Simulation summary

We ran TPSS on ZnPbSSe [P3m1] and found that its electron band mass is 0.38 m_0.